First-principles data

Zn2GeS4 (I-42m)
functional: HSE06's gap, shifted by Allen-Heine-Cardona theory (PBEsol) and a learned potential's expansion (of a structure that only it relaxed)
calculated energy gap (T = 300 K): 3.32 eV